DFT results

Calculations on CrO (#189) with TASK (remark: not the ground state) yield a N(E) within ~0.2 eV of EF of 0.626 states/eV per atom, a degree of spin polarisation around EF of 86.20 % and a max. atomic spin moment ms of 3.823 μ_B.

Calculations on CrTi₇ (#139) with HSE12s yield a N(E) within ~0.2 eV of EF of 1.264 states/eV per atom.

With HSE06, we obtain for Ni4Pt5Cu (P4/mmm) a N(E) within ~0.2 eV of EF of 0.347 states/eV per atom, a degree of spin polarisation around EF of -33.61 % and a max. atomic spin moment ms of 1.288 μ_B.

With r2SCAN+rVV10, we obtain for WNbS₄ (#8) a N(E) within ~0.2 eV of EF of 0.409 states/eV per atom.

Calculations on Ge₂Si₂C (#44) (under biaxial strain of -3.6% in the (100) plane, other dimensions fixed) with GFN1-xTB (tight binding) yield a N(E) within ~0.2 eV of EF of 0.097 states/eV per atom, a total energy per atom referenced to zero strain of 36.49 meV atom⁻¹ and a mean in-plane stress (negative in compression) of -9.537 GPa.

With rVV10, we obtain for Al₂Cu₂NiPtTi₂ (#115) a N(E) within ~0.2 eV of EF of 0.494 states/eV per atom.

With r2SCAN+rVV10, we obtain for FeV₃N (#63) a N(E) within ~0.2 eV of EF of 0.932 states/eV per atom.

Calculations on Nb2Mo2CN3 (P3m1) (at 1.5 GPa) with revTPSS yield a N(E) within ~0.2 eV of EF of 0.372 states/eV per atom.

With HSE06, we obtain for B2 HfNi (#221) a N(E) within ~0.2 eV of EF of 0.576 states/eV per atom and a ⟨vF⟩ of 6.629 10⁵ m/s.

Calculations on Fe₂Si (#164) (uniaxial strain ε = +0.8% along [0001]) with OFR2 yield a N(E) within ~0.2 eV of EF of 0.479 states/eV per atom, a degree of spin polarisation around EF of 74.10 % and a max. atomic spin moment ms of 2.581 μ_B.

With mBEEF, we obtain for MnNi5Ga4 (P4/mmm) a N(E) within ~0.2 eV of EF of 0.474 states/eV per atom, a degree of spin polarisation around EF of -16.32 % and a max. atomic spin moment ms of 3.793 μ_B.

With MS-B86bl, we obtain for CuSrSb (#129) (in the unit cell of SrCuBi) a N(E) within ~0.2 eV of EF of 0.136 states/eV per atom.

With PBEsol, we obtain for La3Ru2Al3 (C2/m) a N(E) within ~0.2 eV of EF of 0.598 states/eV per atom, an isotropic shear modulus μ (Hill approximation) of 31.98 GPa, a Hill-averaged Young's modulus of 83.57 GPa, a Poisson's ratio (Voigt–Reuss–Hill average) of 0.306, a polycrystalline P-wave velocity of 4.255 km s⁻¹ and an isotropic aggregate VS of 2.248 km s⁻¹.

Calculations on Au₃SrBa (#38) with PBEsol+D3(BJ) yield a N(E) within ~0.2 eV of EF of 0.447 states/eV per atom.

With PBEsol, we obtain for Ni₂Fe₅Mn (#139) a N(E) within ~0.2 eV of EF of 1.410 states/eV per atom, a degree of spin polarisation around EF of -30.18 %, a max. atomic spin moment ms of 2.459 μ_B, an E_MCA (positive: easy axis, negative: easy plane) of -0.080 meV atom⁻¹, a MAE density (easy axis if positive) of -1.169 MJ/m³ and an orbital moment m_orb of the most strongly magnetic element of 0.046 μ_B.

Calculations on FeB-type MnB (uniaxial strain ε = +0.75% along [010]) with r2SCAN yield a N(E) within ~0.2 eV of EF of 0.213 states/eV per atom, a degree of spin polarisation around EF of -0.60 % and a max. atomic spin moment ms of 2.169 μ_B.